Computed values

Q: What does DFT-r2SCAN give for Mn substituting for Al at the Σ3 (112)[1-10] symmetric tilt grain boundary in RhAl with the CsCl structure (one solute per 0.87 nm² of GB, occupying the most loosely packed Al site) (remark: not checked against measurements)?
A: The energy of the segregated solute minus that of the solute on a substitutional site in bulk RhAl is 0.14 eV.